Calculated properties

[DFT (PBEsol)] MoV₂C₂ in No. 36: density of electronic states g(E) within roughly 0.2 eV on either side of the Fermi level = 0.568 states/eV per atom